{"formula": "amorphous Al2O3 with 7.2 OH/nm²", "case": "reaction O-H* + InCp → O-In* + CpH (InCp = (cyclopentadienyl)indium) at a full inhibitor layer of aniline (bound by aniline + OH* → C6H6N* + H2O; 4.5 per nm²), 1.11 nm² slab cell, gas phase at 10 Pa", "xc": "transition-state theory on optB88-vdW//r²SCAN+rVV10", "remark": "not checked against measurements; one patch of a glass that a learned potential made; the slab has a lower form; with estimated vibrations", "Arrhenius activation energy of the surface reaction starting from the adsorbed state at 250 °C [eV]": 1.96, "decadic logarithm of the rate coefficient in s⁻¹ for reaction out of the adsorbed state at 250 °C": -6.4, "lg(k_rev/s⁻¹), T = 250 °C": -2.5, "log10 of the reaction probability at 250 °C": -19.3}